bcc vanadium, nickel substitutional, 1 out of 32 / HISS / D(E) averaged from about 0.4 eV below to about 0.4 eV above E_F 1.025 states/eV per atom